La3HfSb5 [P63/mcm] was studied in r2SCAN+rVV10, where its formation energy from the elements equals -1.22 eV per atom.
Within DFT (r2SCAN), Bi7TaSi8O28 [P1] is found to have a formation energy from the elements of -2.31 eV per atom.